Formula	Symmetry	System	Theory	On-site force constant of Ta (in any direction) [eV/Å²]
cubic InP	F-43m	In-site Ta, in the q = +2 charge state	r²SCAN	18.2